First-principles data

SCAN gives Si2GeO6 (C2) (remark: doubtful: it includes the strain energy of another functional's geometry) an energy of mixing from SiO2 and GeO2 in the P3221 structure of 9.818 meV/atom.